Q: What does DFT (r2SCAN) give for a (10-10)-oriented surface of Hf5In intermetallic (P-62m, hexagonal) (slab thickness = 14.1 Å)?
A: The surface energy is 2.23 J/m2.

Q: What does hybrid DFT (HSE06) give for Ta_Y in y-yttrium disilicate (sublattice concentration 1/8)?
A: The calculated widest gap near the Fermi level is 4.390 eV, the calculated gap between filled and empty levels is 2.262 eV and the net spin moment of the cell is 2 μB.

Q: What does DFT (PBEsol) give for InGa4P4As (R3m, rhombohedral) (remark: without LO-TO splitting)?
A: The highest zone-center phonon is 375 cm-1.

Task: estimate the DFT (PBEsol) result for Cr_V in vanadium platinum silicide (V2PtSi2) (P4/mbm, tetragonal) (sublattice concentration 1/12).
Answer: lattice constant a 6.181 Å, lattice constant c 3.459 Å, mean distance from the doped site to its 6 nearest neighbours 2.498 Å and change in volume per atom -0.111 %

Task: estimate the BEEF-vdW result for manganese aluminum telluride (Mn3AlTe6) (P1, triclinic).
Answer: density of states within about 0.4 eV of the Fermi level 0.586 states/eV per atom, spin polarisation near the Fermi level -5.95 % and largest spin moment on one atom 3.491 μB

Task: estimate the DFT (r2SCAN) result for Mn8CoNi3Al4 intermetallic (P-43m, cubic).
Answer: calculated band gap 0.00 eV

Q: What does vdW-DF-C09 give for a (110)-oriented surface of Y5Zn intermetallic (P4/mmm, tetragonal) (slab thickness = 10.0 Å)?
A: The work function is 2.27 eV.

Q: What does r2SCAN+rVV10+SOC give for Au substituting for Cu in IrCoCuSi (F-43m) (1 in 8)?
A: The substitution energy is 2.07 eV.

Q: What does TASK give for a freestanding sheet of hafnium titanium tin sulfide (HfTiSnS6) (Cm, monoclinic) (number of layers: 2)?
A: The electron effective mass is 0.60 m_e.

Q: What does MACE-MPA-0 (machine-learned potential) give for Tl_Al in Ag7Al intermetallic (Fm-3m, cubic) (sublattice concentration 1/4)?
A: The substitution energy is 0.40 eV.

Q: What does DFT (r2SCAN) give for MgAu2ZnAl intermetallic (P3m1, trigonal)?
A: The formation energy is -0.44 eV/atom.

Task: estimate the DFT (LDA) result for Al_P^{0} (site 2 of 3) in Al7P6As (Imm2, orthorhombic) (relative to the pure elements, supercell of 28 atoms) (remark: doubtful: it includes the strain energy of another functional's geometry).
Answer: formation energy 4.20 eV